Computed values

Calculations on a neutral Ag vacancy (V_Ag) in Ag (27-atom cell) with PBEsol (remark: doubtful) yield a near-Fermi-level density of states (DOS, window half-width ≈ 0.4 eV) of 0.332 states/eV per atom.